DFT results

DFT (r2SCAN) gives Sb substituting for Cu at the Σ9 (221)[1-10] symmetric tilt grain boundary in fcc Cu (one Sb atom per 0.39 nm² of boundary, pulled along its normal at 0 K with the lateral lattice held, 80-site bicrystal 5.1 Å across at its narrowest with boundaries 12 Å apart) (remark: not checked against measurements; usually a few % past an instability) a theoretical tensile strength (peak normal stress) of 12.9 GPa.